Simulation summary

Compound & Space group & System & Functional & Remark & Result \\
\hline
Hg2CdZn3S6 & P1, triclinic & - & HSE06 hybrid DFT & - & ΔE_f -0.7 eV/atom \\
(010) Ca6S5 surface & C2/m, monoclinic & film thickness 17.9 Å & HISS & - & calculated E_g (direct) 1.301 eV \\
AgZrHf2N & P2/m, monoclinic & C on the N site, 1 of 6 replaced & SevenNet-0 (machine-learned potential) & - & substitution energy 1.8 eV \\
Mg2AgAlS4 & I-42m & - & vdW-DF3-opt2 & - & CBM effective mass 0.24 m0 \\
Ti3Ni3Ge2Si & P-62m & neutral Si-on-Ge antisite, 27-atom cell, from the pure elements & MACE-MPA-0 (machine-learned potential) & - & ΔE_f -0.4 eV \\
ordered Zr0.8Ti0.2C & C2/m, monoclinic & Hf on the Zr site (site 1 of 2), 1 of 12 replaced & r2SCAN+SOC & - & density of states within about 0.4 eV of the Fermi energy 0.142 states/eV per atom \\
CaRuRhC2 & I-4m2 & - & r2SCAN meta-GGA & - & unit cell dimension a 3.720 Å; cell length c 10.15 Å \\
AuSr8P5 & I-4, tetragonal & O on the P site (site 2 of 2), 1 of 10 replaced & r2SCAN+D4 & - & net spin magnetic moment per cell 1 μB; maximum local spin moment 0.117 μB \\
InSe2 & - & neutral Se antisite on the In site in a sheet, supercell of 24 atoms & r2SCAN meta-GGA & - & thickness between the outermost atoms 8.148 Å; average outward displacement of the defect's nearest neighbors -0.003 Å; largest displacement of a host atom 0.129 Å \\
MgCdZn2O4 & Amm2 & Ni substituting for Zn, 1 in 8 & r2SCAN meta-GGA & - & unit cell dimension a 3.306 Å; lattice constant b 7.873 Å; cell length c 8.270 Å; mean distance between the dopant and its 4 nearest neighbours 1.981 Å; volume change per atom -0.289 % \\
Ni2ScP2 & I4/mmm, tetragonal & neutral Ni vacancy, pure-element reservoirs, 25-atom supercell & SevenNet-l3i5 (machine-learned potential) & - & ΔE_f 0.8 eV \\
AgAuMg2 & P4/mmm, tetragonal & neutral N interstitial, pure-element reservoirs, 32-atom supercell & DFT (PBEsol) & - & ΔE_f 0.8 eV \\
Al2Cu4Ag & - & (100)-cut slab, roughly 8 angstroms thick, using the ordered phase's crystallographic axes, outermost silver atoms replaced by nickel & optB88-vdW & - & electron work function 4.5 eV \\
Ga4PAs2Sb & Pm, monoclinic & neutral Sb vacancy, pure-element reservoirs, 32-atom supercell & r2SCAN meta-GGA & doubtful & ΔE_f 2.4 eV \\
Mg2CoSn & P63/mmc & Sb substituting for Sn, 1 in 8 & r2SCAN meta-GGA & - & density of states within about 0.4 eV of the Fermi energy 0.539 states/eV per atom \\
ordered Sc0.625Ga0.375N & P2/m, monoclinic & In on the Ga site (site 2 of 2), 1 of 6 replaced & DFT-LDA & doubtful: it includes the strain energy of another functional's geometry & substitution energy 0.9 eV \\
Ga2Y2Se & R-3m, rhombohedral & I on the Se site, 1 of 7 replaced & SevenNet-0 (machine-learned potential) & - & substitution energy 1.6 eV \\
In4N2PAs & P1, triclinic & - & DFT (PBEsol) & - & density of states within about 0.4 eV of the Fermi energy 0.152 states/eV per atom \\
CsAg3Te2 & C2/m & - & HSE06 hybrid DFT & - & mean atomic volume 41 Å^3/atom \\
(110) AgHS surface & Ama2, orthorhombic & film thickness 8.6 Å & DFT (PBEsol) & - & surface energy γ 0.2 J/m2 \\
L12 SnNi3 & - & Lu on the Sn site, 1 of 8 replaced & r2SCAN meta-GGA & - & unit cell dimension a 3.697 Å; mean distance between the dopant and its 12 nearest neighbours 2.651 Å; volume change per atom 0.731 % \\
MoNb8 & - & (110)-cut slab, film thickness ~14 Å & HSE06 hybrid DFT & - & calculated energy gap 0.0 eV \\
(11-20) NiPt2Ti3Ge3 surface & P3m1, trigonal & film thickness 8.2 Å & HSE06 hybrid DFT & - & calculated E_g (direct) 0.418 eV \\
Ru3TiSc2Si3 & Amm2, orthorhombic & - & MACE-MPA-0 (machine-learned potential) & - & Hill-averaged shear modulus G_H 77.71 GPa; Hill Young's modulus E_H 200.6 GPa; polycrystalline Poisson's ratio ν (Hill average) 0.290; aggregate compressional wave velocity V_P 6.424 km/s; transverse sound velocity v_t of the polycrystalline aggregate 3.491 km/s; θ_D from elastic constants 468.1 K \\